DFT results

Task: estimate the PBEsol result for Nb on Hf's site in a stack of amorphous HfO2 between TiN(001) electrodes with 5.2 more O per nm² (2.6 Å from the electrode's outer plane at interface 1, at a site bonded to 1 N + 7 O, 8.6×10¹³ per cm²) (remark: one site in one model; not checked against measurements).
Answer: formation energy at the electrode's Fermi level (against bcc Nb and hcp Hf) 2.34 eV

Task: estimate the HSE06 result for Sc_Al in the Mo(110)/a-Al<sub>2</sub>O<sub>3</sub>/Mo(110) stack with 6.2 excess O per nm² (at interface 1, 2.4 Å from the electrode's outer plane, bonded to 5 O, 8.9×10¹³ per cm²) (remark: one site in one model; a hybrid's energy for a metal is a doubtful reference; not checked against measurements).
Answer: formation energy at the electrode's Fermi level (against hcp Sc and fcc Al) -1.48 eV